Simulation summary

We ran HSE06+D3(BJ) on scandium(III) chloride (ScCl3) in R-3 and found that its computed direct band gap is 5.368 eV.
When HfZr2SnO8 in Pmm2 is calculated with PBEsol+U, the computed direct band gap is 2.354 eV.
We ran HSEsol on SiGe in Pmma (biaxially strained by -3% in the (100) plane) and found that its computed direct band gap is 0.369 eV.
When Ag4ClI3 in P3m1 (under uniaxial strain of +2% in the [11-20] direction, other dimensions fixed) is calculated with PBE0@PBE, the computed direct band gap is 2.889 eV.
We ran r²SCAN0 on CdZnO2 in Cm and found that its computed direct band gap is 2.423 eV.
We ran DFT (PBEsol) on Ta3VO10 in Amm2 (+4.5% shear strain between [001] and [100]) and found that its computed direct band gap is 1.987 eV.
When cuprite-type argentous oxide (-0.75% uniaxial deformation along [110]) is calculated with DFT (PBE) (remark: doubtful: the gap is so narrow that the bands may be crossed or inverted), the computed direct band gap is 0.046 eV. Experiment gives unstrained Ag2O (Pn-3m) a band gap of 1.2 eV.
When Ag2Cu2TeO6 in C2/m is calculated with PBE0 (remark: doubtful: the step to a band edge, which was taken from another method's bands, may not hold here), the computed direct band gap is 2.946 eV.